Simulation summary

Formula & Space group & Case & Method & Remark & Result \\
\hline
one Zr atom on free-standing pristine monolayer GaS & - & - & r2SCAN+rVV10 & this method missed its lab check; the atom pulls one of the sheet's from its place; a lower state that displaces an atom of the sheet isn't counted & E_sheet + E_free atom − E_sheet+atom at the most stable site 3.01 eV; lowest-energy-site energy with respect to bulk zirconium 2.95 eV \\
H atom transfer from adsorbed SiH3 to the Si-terminated NbSi2(10-12) surface, leaving SiH2* & - & - & optB88-vdW//rev-vdW-DF2 & not checked against measurements & ΔE_rxn (species adsorbed separately) -0.23 eV \\
amorphous Ga-Zn oxide (Ga:Zn = 1:1) & - & O atom (of a hydroxyl; neighbours Ga at 1.83 Å (which has 4 O), Zn at 2.03 Å (4 O); H at 0.997 Å; 1.0 Å from the defect) at interstitial H (charge -1; as a hydroxyl; nearest metals Zn at 2.3 Å, Ga at 2.3 Å, Ga at 2.5 Å, Ga at 3.2 Å and Zn at 3.3 Å) & r2SCAN & such values missed their lab check; a learned potential made the glass; it may ionize in a larger cell; metals trap two of the electrons, and in HSE06 such forms are almost never as stable as charge +1; includes a lasting rearrangement of the glass & ¹⁷O QCC (C_Q) 6.80 MHz; asymmetry parameter of the nuclear quadrupole interaction 0.39 \\
Zr5Sn3N & P63/mcm & r2SCAN structure & r2SCAN & - & Sharvin conductance per unit area through the (0001) plane 0.354 ×10¹⁵ S/m²; Sharvin conductance per unit area through the (10-10) plane 0.241 ×10¹⁵ S/m²; Sharvin conductance per unit area through the (11-20) plane 0.244 ×10¹⁵ S/m²; Sharvin conductance per unit area through the (10-11) plane 0.328 ×10¹⁵ S/m² \\
gas-phase dissociation Ca(O2CH)2⁺ (rearranged) → Ca(O2CH)⁺ + O2CH & - & - & ωB97M-V//ωB97X-D3(BJ) & not checked against measurements & dissociation energy at 0 K 1.37 eV \\
cyclo[C(CH2CH3)CH2CH2CH2CH2]* on Ni-terminated δ-Ni2Si(100) (b < a < c setting) & - & - & RPBE//rev-vdW-DF2 & the same calculation in rev-vdW-DF2 missed its lab check & formation energy relative to CH4(g) and H2(g) 6.84 eV \\
prereaction complex for the ligand exchange RhCl(PF3)2(g) + Al(CH3)3(g) → Rh(CH3)(PF3)2(g) + Al(CH3)2Cl(g) & - & singlet spin state & ωB97X-D3(BJ) & - & length of the Rh–Cl bond that is cleaved in the reaction 2.32 Å; Mayer bond order (MBO) of the Rh–Cl bond cleaved during the reaction 0.85; length of the Al–C bond that is cleaved in the reaction 2.17 Å; Mayer bond order (MBO) of the Al–C bond cleaved during the reaction 0.48; Rh–C distance (bond formed in the reaction) 2.18 Å; MBO of the Rh–C bond that forms in the reaction 0.68 \\
pyrrole adsorbed on amorphous SiO2 with 4.1 F per nm² & - & associative (non-dissociative) adsorption at 0.69 nm⁻² & rev-vdW-DF2//r2SCAN+rVV10 & not checked against measurements; one small patch, and a learned potential made the glass; the surface is metastable, as it has a lower form & binding energy to the surface (negative if bound) -0.43 eV \\
Si(100)-(2×1):F with one F on each dimer atom & - & etch step (*Si)2(*SiF)SiF + H(g) → (*Si)2SiHF + *SiF• (H• breaking the Si-Si dimer bond), 1.18 nm² supercell & ωB97M-V//r2SCAN+rVV10 & not checked against measurements & ΔE_rxn (separated reactants → product) -1.41 eV \\
bare W(110) surface & - & band of the up-and-down vibration of H bonded to three W (mixed with the in-plane vibration of H bonded to three W; one mode per cell) at the reacting site before the step Cl* + H* → HCl (earlier: HCl dissociates at a bond to H), 1.1 nm² surface cell & r2SCAN+rVV10 & such values missed their lab check in r2SCAN+rVV10 & harmonic vibrational frequency 1238 cm-1; harmonic freq. (deuterated, H → D) 876 cm-1 \\
Si–Si bond rupture in aqueous medium with HF2⁻ as the etching species (silicon represented by the cluster Si(SiH3)2(OH)–SiH3) & - & microsolvated by 3 extra waters, 1 mol/L etchant, associative route & ωB97M-V/SMD//B3LYP-D4 & this method missed its lab check; no saddle was found, so a constrained structure stands in for it & ΔG(separated reactants → TS2) for Si–Si bond cleavage at 25 °C 74.3 kJ/mol \\
the gas-phase dissociative electron attachment e⁻ + WO(OMe) → WO⁻ + OCH3 & - & - & CCSD(T)//ωB97X-D3(BJ) & not checked against measurements & thermodynamic threshold (T = 0 K) 3.39 eV \\
the reaction CCH2CH2CCCH2CHC* → CH2CCCH2CHC* + CH2C* on Ir(211) & - & - & harmonic transition-state theory on r2SCAN+rVV10//rev-vdW-DF2 & the same calculation in rev-vdW-DF2 missed its lab check on barriers & log10(kf/s⁻¹) at 200 °C -4.9; log10(kf/s⁻¹) at 300 °C -1.5; log10(kf/s⁻¹) at 400 °C 0.8; log10(k_rev/s⁻¹) at 300 °C, per site at unit coverages -2.7 \\
copper & Fm-3m & Pb impurity on the (100) surface, (9 -1 1) vicinal without reconstruction, 11.4 Å wide terraces separated by steps running along [011], Pb–Pb spacing 7.6 Å parallel to the steps & RPBE on rescaled PBEsol geometries & not checked against measurements & step-edge binding energy Eb (most favourable terrace site to most favourable step site, positive for attraction to the step) 0.07 eV; ΔE_step per unit step length (Pb, terrace → step) -9 meV/Å; log₁₀ of the step/terrace Boltzmann population ratio per site at 25 °C (lowest-energy site of each, dilute limit) 1.2; log₁₀ of the step/terrace Boltzmann population ratio per site at 200 °C (lowest-energy site of each, dilute limit) 0.8; log₁₀ of the step/terrace Boltzmann population ratio per site at 400 °C (lowest-energy site of each, dilute limit) 0.5 \\
the reaction Al(acac)(CH3)* → Al(CH3)* + acac* on Ni(111) & - & acac: acetylacetonate & optB88-vdW//rev-vdW-DF2 & the same calculation in rev-vdW-DF2 missed its lab check & forward activation barrier from the adsorbed reactant 1.16 eV \\
amorphous InGaZnO4 of low density (5.53 g/cm³) & - & O atom (neighbours In at 2.08 Å (which has 4 O), In at 2.18 Å (5 O), In at 2.28 Å (6 O), In at 2.33 Å (5 O); 2.65 Å from the defect) at an O vacancy (charge +2; the missing O was bonded to 3 In and 1 Ga; nearest metals In at 1.7 Å, Ga at 2.5 Å, In at 2.5 Å, In at 2.6 Å and Zn at 3.0 Å), 1 eV broadening, energy scale calibrated to ZnO's measured peak & r2SCAN with a full core hole & such values missed their lab check; a learned potential made the glass; includes a lasting rearrangement of the glass & E_onset (O K-edge, σ = 0.25 Mb) 531.45 eV; center of gravity of the O K-edge absorption from 528 to 548 eV 538.05 eV; 1st peak energy in O K-XANES (of 4 peaks) 532.8 eV; O K-edge photoabsorption peak location (no. 2 of 4) 535.4 eV; oxygen K-edge NEXAFS peak position (3rd peak out of 4) 537.2 eV; energy of the 4th of 4 peaks in the oxygen K-edge X-ray absorption spectrum 547.1 eV \\
SiH2(ads) on Rh(211) & - & - & RPBE//rev-vdW-DF2 & the same calculation in rev-vdW-DF2 missed its lab check; some starts fell apart, so it may be short-lived & formation energy relative to SiH4(g) and H2(g) -1.56 eV \\
interstitial molecular O2 in amorphous indium zinc oxide (In:Zn = 1:3) & - & - & HISS & a learned potential made the glass; not checked against measurements, and a related check on crystals missed & standard deviation of the defect transition level between charge states 0 and -2 across sites neighbouring voids 0.20 eV; standard deviation of the defect transition level between charge states 0 and -1 across sites neighbouring voids 0.38 eV; standard deviation of the defect transition level between charge states -1 and -2 across sites neighbouring voids 0.14 eV \\
Si36O75H6 model of amorphous SiO2 with a 1:6 OH-to-Si ratio & - & one Ar atom, most stable site in a single supercell, center 3.49 Å from the nearest unperturbed host atom, shortest guest–host distance d(Ar–O) = 3.49 Å & r2SCAN on r2SCAN+rVV10 geometries & not checked against measurements; the glass is a bond-switching model & solution energy (relative to the free gas, negative if bound) -0.09 eV \\
H2O adsorbed on GaN(10-10), with one F on each top Ga and one H on each top N & - & coverage 1.01 per nm², intact & r2SCAN+rVV10 & not checked against measurements & binding energy to the surface (negative if bound) -0.73 eV \\
elementary step CHCCH* → CHC* + CH* on the Ni/Si termination of NiSi(111) in the presence of 10.4 preadsorbed Si atoms/nm² & - & supercell area of 1.16 nm² & r2SCAN+rVV10//rev-vdW-DF2 & the same calculation in rev-vdW-DF2 missed its lab check on clean surfaces' barriers; the surface itself rearranges & forward activation barrier from the adsorbed reactant 2.26 eV; reverse activation energy relative to the separately adsorbed products 2.69 eV; transition-state energy relative to that on the clean surface, both referenced to the gas phase 0.62 eV \\
the gas-phase ligand exchange MoO2Br2 + AlCl3 → MoO2BrCl + AlBrCl2 & - & - & ωB97X-D3(BJ) & - & entropy of reaction at 298 K and 1 bar 15.8 J/(mol K); ΔZPE of reaction 0.1 kJ/mol \\
first-order saddle point on the gas-phase protolysis pathway from TaCl5 + N2H4 to Ta(NH2NH)Cl4 + HCl & - & 2-step reaction in the singlet state, step 1 & ωB97X-D3(BJ) & - & length of the Ta–Cl bond that is cleaved in the reaction 3.68 Å; Mayer bond order (MBO) of the Ta–Cl bond cleaved during the reaction 0.13; length of the H–N bond that is cleaved in the reaction 1.06 Å; Mayer bond order (MBO) of the H–N bond cleaved during the reaction 0.81; Ta–N distance (bond formed in the reaction) 2.19 Å; MBO of the Ta–N bond that forms in the reaction 1.21 \\
β-Ga2O3 & C2/m & Cu on Ga's site, in its lowest form at each charge & HSE06 & the supercell may bias an open shell's anisotropy; not checked against measurements & biaxial strain coefficient of the formation energy, (001) plane, tensile strain positive, charge state q = 0 19 meV/%; formation energy change per unit tensile strain under [100] uniaxial stress, defect charge 0 6 meV/% \\
freestanding monolayer 2H-WSe2 with OH at the Se site & - & - & HSE06 & such values missed their lab check & (0/+) defect level above the top of the valence band 1.44 eV; (0/+) defect level below the bottom of the conduction band 0.63 eV; (+1/0) transition level referenced to vacuum -4.03 eV \\
gas-phase dissociative ionization e⁻ + AlMe3(PMe3) → AlMe2(PMe3) + CH3⁺ + 2 e⁻ & - & - & ωB97M-V//ωB97X-D3(BJ) & not checked against measurements & thermodynamic threshold (T = 0 K) 13.43 eV \\
gas-phase reaction GaMe2Br → GaMe2 + Br & - & - & PBE0-D3(BJ) & not checked against measurements & reaction enthalpy for bond cleavage at 298 K 396.3 kJ/mol; reaction entropy at 298 K and 1 bar 131 J/(mol K) \\
transition state 2 of the Ge(GeH3)2(OH)-SiH3 + HF2⁻ reaction in aqueous solution (Ge–Si scission, cluster model of SiGe) & - & 3 further explicit waters, etchant at 1 mol/L, direct path with no adduct; at this point: H transfer & ωB97M-V/SMD//B3LYP-D4 & - & IAO partial charge of the central Ge 0.95 e; IAO partial charge of the leaving silicon atom -0.16 e \\
an O vacancy with added H near the interface of SiO2 on 4H-SiC(11-20) & - & 0.6 Å into the amorphous SiO2 from interface 1 & HSE06 & one site in one model; shallow levels aren't counted; the passivant doesn't stay bonded at the defect & stable charge state in the p-type limit (EF at the top of the 4H-SiC valence band) 1 e; stable charge state at the CBM of 4H-SiC -1 e \\
a-In–Ga–Zn–O with cation ratio In:Ga:Zn = 2:2:1 & - & O atom (bonded to 1 In and 2 Ga; 3.34 Å from the defect) at interstitial H (charge -1; as H on metal; nearest metals Ga at 1.5 Å, Ga at 2.5 Å, In at 2.6 Å, In at 3.0 Å and In at 3.1 Å) & r2SCAN & not checked against measurements; a learned potential made the glass; usually not the lowest form at this charge; includes a lasting rearrangement of the glass; without the cell's charged background, about 0.2 eV higher per unit of positive charge; with the core hole its sign may differ & ΔEB(O 1s, initial state) with respect to the pristine-film O average -0.19 eV; change in the atom's initial-state O 1s binding energy on introducing the defect 0.01 eV \\
baddeleyite-type hafnium oxide & - & F–C defect pair (F_i–C_O), charge 0, spin 1/2, on the O site with 3 Hf at a mean 2.08 Å, about C1 symmetry, nucleus: Hf with 7 O at 2.04 to 2.22 Å, 3.29 Å from the atom with the most spin & DD-PBE0 on HSE06 geometries & a lower, rearranged state exists & local spin population from Voronoi analysis 0.012 electrons \\
a-In–Ga–Zn–O with cation ratio In:Ga:Zn = 2:1:3 & - & O atom (neighbours Zn at 2.00 Å (which has 4 O), In at 2.13 Å (5 O), Zn at 2.14 Å (4 O), Zn at 2.14 Å (5 O); 2.81 Å from the defect) at an O vacancy holding one H (charge +1; as H on metal; the missing O was bonded to 2 In and 1 Zn; nearest metals Zn at 1.8 Å, In at 2.0 Å, In at 2.3 Å, In at 3.3 Å and Zn at 3.5 Å) & LAK ΔSCF on r2SCAN geometries & not checked against measurements; a learned potential made the glass; without the cell's charged background, about 0.2 eV higher per unit of positive charge & ΔBE(O 1s) relative to the O mean in the defect-free film -0.25 eV \\